Calculations on the reaction CF3CHO* → CF3CO* + H* on Rh(100) with r2SCAN+rVV10//rev-vdW-DF2 (remark: the same calculation in rev-vdW-DF2 missed its lab check) yield a forward activation barrier from the adsorbed reactant of 0.08 eV and an apparent activation energy relative to the gas-phase reactant of -1.85 eV.